r2SCAN+rVV10 gives cubic lead(IV) sulfide in Pa-3 a ΔE(VB1–VB2) of 0.00 eV.